r²SCAN ΔSCF on r²SCAN+rVV10 geometries gives a surface Al atom (bonded to 5 O; 1.5 Å below the adsorbate-free surface's top heavy atom) beside reacted SiHMe3 (split into C2H7Si (on Al and O) and CH3 (on Al)) on bare (0001) surface of α-Al2O3 (coverage 0.73 × 10¹⁴ cm⁻²) (remark: its lab check passed, but had no case like this; other products may be lower) an Al 2p3/2 binding energy shift relative to the substrate peak of 0.28 eV, an initial-state contribution to the Al 2p3/2 core-level shift relative to the substrate peak of 0.15 eV and a final-state (screening) contribution to the Al 2p3/2 binding energy shift from the substrate line of 0.13 eV.